Calculated properties

We ran HSE06 on W7Ag in C2/m and found that its enthalpy of formation is 0.4 eV per atom. When SrCoSi in P4/nmm is calculated with TPSS, the enthalpy of formation is -0.5 eV per atom. We ran PBEsol+D3(BJ) on MgGa2S3Te in P1 (remark: doubtful: it includes the strain energy of another functional's geometry) and found that its enthalpy of formation is -0.8 eV per atom. We ran PET-OMat-S (machine-learned potential) on WTiRuNi in Pmmm and found that its enthalpy of formation is -0.2 eV per atom. We ran AM05 on KBaSb in P4/nmm and found that its enthalpy of formation is -0.7 eV per atom. When ordered Mo0.5W0.5N in P-6m2 is calculated with r2SCAN+SOC, the enthalpy of formation is 0.0 eV per atom. We ran PBEsol on Hf2Ta2C3 in I4/mmm and found that its enthalpy of formation is -0.7 eV per atom. We ran HSE06 on ordered Sn0.1Si0.4Ge0.5 in R3m and found that its enthalpy of formation is 0.1 eV per atom.